C in Fd-3m, Ce on C's site, charge +2, no free-carrier scattering, 1e20 defects/cm³; r2SCAN + T-matrix and Boltzmann transport (remark: this method missed its lab check on dopants that give free carriers); average phonon-defect scattering rate at 4 THz due to force-constant changes only: 0.38 ns⁻¹; average phonon-defect scattering rate at 6 THz due to force-constant changes only: 2.0 ns⁻¹; average phonon-defect scattering rate at 8 THz due to force-constant changes only: 7.0 ns⁻¹; average phonon-defect scattering rate at 12 THz due to force-constant changes only: 59 ns⁻¹; average phonon-defect scattering rate at 16 THz due to force-constant changes only: 210 ns⁻¹; average phonon-defect scattering rate at 24 THz due to force-constant changes only: 150 ns⁻¹
zinc blende GeSi in No. 216, Cu at an interstitial site (Cu_i), ordered cell, defect charge +1, defect density 1e20 cm⁻³, scattering by free carriers not included; r2SCAN + T-matrix and Boltzmann transport (remark: this method missed its lab check on dopants that give free carriers; the real, disordered material conducts heat much less well; rough, as an atom is too loosely held to be harmonic); average phonon-defect scattering rate at 0.5 THz due to force-constant changes only: 0.0042 ns⁻¹; average phonon-defect scattering rate at 1 THz due to force-constant changes only: 0.077 ns⁻¹; average phonon-defect scattering rate at 1.5 THz due to force-constant changes only: 0.57 ns⁻¹; average phonon-defect scattering rate at 2 THz due to force-constant changes only: 5.2 ns⁻¹; average phonon-defect scattering rate at 3 THz due to force-constant changes only: 34 ns⁻¹; average phonon-defect scattering rate at 4 THz due to force-constant changes only: 11 ns⁻¹